gas-phase reaction Hf(OEt)4 → Hf(OH)(OEt)3 + C2H4 | r2SCAN-D4//PBE0-D3(BJ) (remark: not checked against measurements) | H_TS − H_reactants at 298 K, single step: 256.5 kJ/mol
β-Si3N4(0001) with 6.0 OH and 6.0 NH per nm², carrying the product of Mo(CO)6 → Mo(CO)5* + CO, reaction Mo(CO)5* + H2 → Mo(CO)4(H2)* + CO, at a gas pressure of 10 Pa, in a 1.50 nm² simulation cell | transition-state theory on rev-vdW-DF2//r2SCAN+rVV10 (remark: not checked against measurements; the ligand could probably leave far faster unaided; the slab has a lower form) | log10 k_fwd (k_fwd in s⁻¹, adsorbed reactant) at 250 °C: 2.5
free pair of neutral iron and niobium atoms, lowest electronic state obtained, classical binary collision, repulsive part of the potential only, energy in the centre-of-mass frame | scalar-relativistic CCSD(T) (remark: not checked against measurements; less sure, as one determinant describes the pair poorly) | diffusion cross section at 100 eV: 3.50 Å² | diffusion cross section at 300 eV: 2.31 Å² | diffusion cross section at 1000 eV: 1.35 Å² | diffusion cross section at 3000 eV: 0.707 Å²
amorphous InGaZnO4 of low density (5.24 g/cm³), O atom (bonded to 1 Ga and 2 Zn; to 2 Ga and 1 Zn without the defect; 3.58 Å from the defect) at an O vacancy holding one H (charge -1; as H on metal; the missing O was bonded to 2 Ga and 1 Zn; nearest metals Ga at 1.7 Å, Ga at 1.8 Å, Zn at 3.1 Å, Zn at 3.3 Å and In at 3.4 Å) | LAK on r2SCAN geometries (remark: such values missed their lab check; a learned potential made the glass; metals trap two of the electrons, and in HSE06 such forms are almost never as stable as charge +1) | nuclear quadrupole coupling constant C_Q of ¹⁷O: 4.65 MHz
otherwise clean Al0.25Ga0.75N(10-10), reaction NH3(g) + CH3* → NH2* + CH4(g) (exchange with a surface group; the molecule's H atom bonds to the surface group's C atom, and the rest of the molecule stays on the surface) at a surface Ga atom, a neighbouring N bears H, 1.29 nm² cell | rev-vdW-DF2//r2SCAN+rVV10 (remark: not checked against measurements; one random arrangement of the alloy) | pre-reaction adsorption energy, negative when bound: -1.53 eV | net reaction energy including product desorption, from separated reactants to separated products: -0.43 eV | product-complex energy relative to the separated reactants (products adsorbed, not yet desorbed): -0.63 eV | desorption energy of the gaseous product: 0.20 eV
gas-phase ion-pair formation e⁻ + BH(OiPr) → BH⁻ + OiPr⁺ (rearranged) + e⁻ | ωB97M-V//ωB97X-D3(BJ) (remark: not checked against measurements) | thermodynamic threshold energy at 0 K: 10.52 eV
c-Si, Al at an interstitial site, lowest-energy structure taken separately for each charge | DFT-r2SCAN | one third of the trace of the isotropic elastic dipole tensor, Tr(P)/3, in the +1 charge state with the Fermi energy at the valence-band edge (positive if the defect expands the lattice): 7.2 eV
reaction Mo((CH3)3CNH)((CH3)3CN)(NH3)* → Mo((CH3)3CN)(NH3)* + (CH3)3CNH* on Mo/N-terminated β-Mo2N(001) | optB88-vdW//rev-vdW-DF2 (remark: the same calculation in rev-vdW-DF2 missed its lab check; the program warned about an electronic state) | activation energy from the adsorbed reactant: 1.12 eV
bare Cu(111), reaction FC6H4NH2 → C6H5FN* + H* (by N-H scission), 0.88 nm² cell, gas at 10 Pa | transition-state theory on r2SCAN+rVV10 (remark: this method missed its lab check on sticking probabilities; assumes that the H is carried off) | lg(r_net / s⁻¹) per site, competing pathways excluded, T = 150 °C: -2.0 | lg(r_net / s⁻¹) per site, competing pathways excluded, T = 250 °C: -1.5 | lg(r_net / s⁻¹) per site, competing pathways excluded, T = 350 °C: -1.3 | lg(r_net / s⁻¹) per site, competing pathways excluded, T = 450 °C: -1.1
polar orthorhombic (Pca21) Hf0.5Zr0.5O2 with La on 6.25% of the cation sites and compensating vacancies on 1.56% of the O sites, zero stress, single Hf15Zr15La2O63 SQS, single domain, axis 1 ∥ long axis, axis 3 ∥ P (fluorite reference) | DFT-HSE06 (remark: not checked against measurements) | piezoelectric charge coefficient (d33): -1.7 pm/V | piezoelectric charge coefficient (d31): -4.5 pm/V | piezoelectric charge coefficient (d32): -2.4 pm/V | piezoelectric charge coefficient (d15): -5.8 pm/V | piezoelectric charge coefficient (d24): 5.9 pm/V | effective thin-film piezoelectric constant d33,f, clamped in plane, along c: -3.69 pm/V
WH2Cp2 adsorbed on W(110) | rev-vdW-DF2 (remark: some starts fell apart, so it may be short-lived) | shortest W_ads–W_surf distance: 2.57 Å | minimum bond length from adsorbed-species carbon to surface tungsten: 2.15 Å | minimum bond length from adsorbed-species hydrogen to surface tungsten: 1.94 Å | length of the longest W-C bond within the adsorbed species: 2.38 Å | d_max(C-C) within the adsorbate: 1.54 Å | W-H bond length of the adsorbed species: 1.83 Å
SiH3OC(CH3)(CHC(CH3)(O)) on the (111) surface of rhodium | optB88-vdW//rev-vdW-DF2 (remark: the same calculation in rev-vdW-DF2 missed its lab check on binding energies; a lower, chelated state may have been missed; some starts fell apart, so it may be short-lived) | ΔG of adsorption at 200 °C and a pressure of 10 Pa, harmonic adsorbate model: -0.44 eV | ΔG of adsorption at 300 °C and a pressure of 10 Pa, harmonic adsorbate model: -0.14 eV | ΔG of adsorption at 400 °C and a pressure of 10 Pa, harmonic adsorbate model: 0.15 eV
Sc–N bond cleavage in Sc(OH)2(H2O)-NHSc(OH)2(H2O) (a cluster model of ScN) by OH⁻ in aqueous solution, hydrolysis reaction, 3 additional explicit waters, etchant concentration 1 mol/L | LC-ωPBE-D3(BJ)/SMD//B3LYP-D4 (remark: this method missed its lab check; the change with temperature is unreliable; the metal has fewer neighbors than in many solids, so may react far more easily than its film; the metal may hold too few waters; ωB97M-V's barriers on metals are below measured ones; forms with a further bridge, which can be much lower, were left out) | log₁₀(k_TST/s⁻¹) per bond (80 °C, [etchant] = 1 M): 6.8
amorphous oxide with a metal composition of In:Ga:Zn = 2:2:1, O atom (bonded to 1 Ga and 2 Zn at 1.88 to 2.03 Å), pristine, quenched model 1 | HSE06 on r2SCAN geometries (remark: such values missed their lab check; a learned potential made the glass) | nuclear quadrupole coupling constant C_Q of ¹⁷O: -3.37 MHz
gas-phase reaction SiCl(CH3)3 + Si(OH)3(Si(OH)3) → Si(CH3)3(Si(OH)3) + SiCl(OH)3, second reactant: a molecular model of an oxygen vacancy, which is an Si-Si bond; surface modeled: silica | ωB97X-D3(BJ) | reaction entropy ΔS_r (298 K, 1 bar): 25.9 J/(mol K) | ΣZPE(products) − ΣZPE(reactants): -2.5 kJ/mol
amorphous Al2O3 with 7.2 OH per nm², MoOCl4 adsorbed on a full inhibitor layer of (dimethylamino)trimethylsilane (bound by SiMe3(NMe2) + H* → SiC3H9* + C2H7N; 2.7 per nm²), 1.11 nm² cell, gas at 10 Pa | transition-state theory on r2SCAN+rVV10 (remark: not checked against measurements; one patch of a glass that a learned potential made; the slab has a lower form; with estimated vibrations) | lg θ_eq for molecular adsorption at 400 °C, with no reactions considered: -8.2
the gas-phase reaction Ti(tBu)(NMe2)3 → Ti(NMe2)3 + tBu | r2SCAN-D4//PBE0-D3(BJ) | bond dissociation enthalpy (BDE) at 298 K: 210.3 kJ/mol
H_i near the o-Hf0.5Zr0.5O2(100)/a-SiO2 interface, 4.1 Å into the orthorhombic Hf0.5Zr0.5O2 from interface 2, bonded to 1 O at charge +1, bonded to 1 Hf + 2 Zr at charge -1 | DFT-HSE06 (remark: one site in one model; its depth differs with its charge) | integrated spin density in charge state +1: 0.00 Bohr magnetons | d(H–O), shortest bond of the H atom, q = +1: 0.972 Å | IAO charge of the H atom, charge state +1: 0.35 e
interstitial Mo in amorphous W39Si23N38, largest-void insertion with ionic relaxation, mean of the per-site values | DFT-r2SCAN (remark: this method missed its lab check; a learned potential made the glass; the glass settled further at some sites; single hops understate the barrier to diffusion) | minimum migration energy for one hop: 2.10 eV | solution energy at the transition state of the lowest-barrier hop (bulk Mo reference): 2.20 eV
clean Co(0001) surface, reaction [C4H7O]* + Ru(EtCp)2 → EtCp* + [C4H7O]Ru(EtCp)* (Ru(EtCp)2 = bis(ethylcyclopentadienyl)ruthenium) at a full inhibitor layer of butanal (bound by butanal → C4H7O* + ½ H2; 6.1 per nm²), less one molecule per cell,, cell footprint 1.47 nm² | optB88-vdW//r2SCAN+rVV10 (remark: not checked against measurements; a structure isn't fully relaxed; from a constrained structure, not a true saddle; the reference layer relaxed to a lower form) | ΔE_TS (vs. separated reactants): 5.40 eV | activation barrier relative to the adsorbed state: 6.11 eV
amorphous Ga-Zn mixed oxide with a molar Ga-to-Zn ratio of 5:1, Ga atom (neighbours O at 1.84, 1.86, 1.86 and 1.87 Å; nearest metal Zn at 2.82 Å; 5.17 Å from the defect) at an O vacancy holding one H (charge 0; as H on metal; the missing O was bonded to 3 Ga; nearest metals Ga at 1.7 Å, Ga at 2.2 Å, Ga at 2.4 Å, Ga at 3.1 Å and Zn at 3.5 Å) | HSE06 on r2SCAN geometries (remark: not checked against measurements; a learned potential made the glass; this method's Ga and In couplings were 30 to 70% too small in two measured radicals; the isotropic part lacks core polarization; this form is never the stable one in HSE06) | isotropic component of the ⁶⁹Ga hyperfine coupling tensor: 102 MHz | smallest-magnitude principal value of the ⁶⁹Ga hyperfine tensor: 98.0 MHz | ⁶⁹Ga hyperfine tensor eigenvalue of second-largest magnitude: 99.0 MHz | ⁶⁹Ga hyperfine coupling A_zz (largest-magnitude principal value): 108 MHz
amorphous HfO2 with 6.7 OH per nm², reaction Si(nPr)(OMe)3 → Si(nPr)(OMe)2* + OMe* (with further changes of bonds; Si(nPr)(OMe)3 = trimethoxy(propyl)silane), 1.19 nm² cell, gas at 10 Pa | transition-state theory on optB88-vdW//r2SCAN+rVV10 (remark: r2SCAN+rVV10 missed its lab check on sticking probabilities; a lower path may exist; one patch of a glass that a learned potential made; with estimated vibrations) | log10 k_fwd (k_fwd in s⁻¹, adsorbed reactant) at 250 °C: 2.5
alpha-quartz SiO2, Al incorporated on the Si sublattice, total magnetic moment 2 μB for q = +1 and 1 μB for q = 0 | DD-r2SCAN (remark: the carrier changes its orbital on the way; such barriers missed their lab check, and real ones can be far lower) | non-radiative hole-capture barrier by Marcus theory, starting from charge state 0: 0.01 eV
hydroxylated monoclinic ZrO2(-111), with 4.5 bridging OH per nm², reaction Ru(tmm)(CO)3 → Ru(tmm)(CO)2* + CO (Ru(tmm)(CO)3 = tricarbonyl(trimethylenemethane)ruthenium) at a full inhibitor layer of 3-hexyne (bound by hexyne + H* → C6H11*; 3.0 per nm²), 1.33 nm² cell, gas at 10 Pa | transition-state theory on HSE06-D3(BJ)//r2SCAN+rVV10 (remark: not checked against measurements; from a constrained structure, not a true saddle; the final products' energy is unknown; with estimated vibrations) | lg(r_net / s⁻¹) per site, competing pathways excluded, T = 150 °C: -48.5 | lg(r_net / s⁻¹) per site, competing pathways excluded, T = 250 °C: -39.4 | lg(r_net / s⁻¹) per site, competing pathways excluded, T = 350 °C: -33.2